Computed values

Calculations on AgHf(BO3)2 (C2/c) with r²SCAN yield an Ag 4d orbital occupancy per atom of 9.5, a silver 4d band centre (filled states only, valence band top at zero) of -2.68 eV, a Hf 5d orbital occupancy per atom of 1.7, a hafnium 5d band centre (filled states only, valence band top at zero) of -4.53 eV, a B 2p orbital occupancy per atom of 1.0 and a boron 2p band centre (filled states only, valence band top at zero) of -5.13 eV.